First-principles data

Compound  Space group  Theory  Result
rhombohedral BaPH  R3m, No. 160  r2SCAN  distance to the next valence band 0.00 eV
MgHf4Ru5  P4/mmm  r2SCAN  electrons per atom (filled shells, Hf 5d) 2.9; band centre from the Fermi level (filled shells, Hf 5d) -2.63 eV; electrons per atom (filled shells, Ru 4d) 7.5; band centre from the Fermi level (filled shells, Ru 4d) -2.20 eV